Simulation summary

Crystal  Symmetry  Theory  Result
BeAg2PbS4  I-42m  vdW-DF3-opt2  average volume per atom 21.7 Å3/atom
AgTeS2  Pmn2_1, #31  DFT (PBEsol)  electronic DOS in a window of about ±0.2 eV centered on the Fermi energy 0.240 states/eV per atom